Computed values

## H-covered Si(001)-2×1 with rebonded SB steps, reaction AsH3(g) + H* → AsH2* + H2(g) (exchange with a surface group; the two bonds swap partners) at a surface Si atom that is rebonded to a step, 4.73 nm² cell
r2SCAN+rVV10 results
TS distance between the As and Si atoms that become bonded: 2.82 Å
d(H–H) at the TS (bond formed): 0.95 Å
d(As–H) at the TS (bond cleaved): 1.82 Å
d(Si–H) at the TS (bond cleaved): 1.81 Å
lower bound on the imaginary vibrational wavenumber of the transition state: 927 cm⁻¹

## clean Si(001)-(2×1), reaction AsH3(g) → AsH2* + H* (dissociative adsorption; AsH2 goes to the Si atom and H to the P atom) at the two atoms of one dimer (bare Si and bare P), 2.36 nm² cell
r2SCAN+rVV10 results
TS distance between the As and Si atoms that become bonded: 2.41 Å
TS distance between the H and P atoms that become bonded: 1.99 Å
d(As–H) at the TS (bond cleaved): 1.66 Å
lower bound on the imaginary vibrational wavenumber of the transition state: 916 cm⁻¹